Calculated properties

SnGeSi₄ (P3m1) (+1.6% uniaxial deformation along [0001]) was studied in r²SCAN, where its mean atomic volume equals 23.0 Å^3/atom. Within PBEsol, TiZn₂Si (titanium zinc silicide) (P4/mmm) is found to have a ρ0λ averaged over transport directions of 14.23 10⁻¹⁶ Ω m², an ab-plane ρ × λ of 12.70 10⁻¹⁶ Ω m², a bulk resistivity × MFP, c direction of 18.76 10⁻¹⁶ Ω m², a VRH Poisson's ratio of 0.241, a longitudinal sound speed in the polycrystalline material of 6.200 km s⁻¹ and a vt (polycrystal) of 3.622 km s⁻¹. Within HSE06, PtPdAgMg (Pmmm) is found to have a calculated E_gap of 0.00 eV. YPd₂Al intermetallic (R-3m) was studied in MS-B86bl, where its DOS near EF (about ±0.2 eV) equals 0.519 states/eV per atom and its mean carrier speed at the Fermi energy equals 6.235 10⁵ m/s. InGaI6 (C2) was studied in optB88-vdW, where its formation energy from the elements equals -0.83 eV atom⁻¹. CdZn₄O₅ (cadmium zinc oxide) (R3m) was studied in HSE06, where its calculated E_gap equals 1.70 eV. Within HSE06, ZrPd3Au2 (Cmmm) (+2% biaxial strain in the (001) plane, other dimensions held) is found to have a DOS near EF (about ±0.2 eV) of 0.280 states/eV per atom, an elastic strain energy of 13.65 meV/atom and an avg. in-plane stress (+ = tension) of 6.200 GPa. Within HSE06, Li2HgSiS3Se (Cm) is found to have a calculated E_gap of 2.61 eV.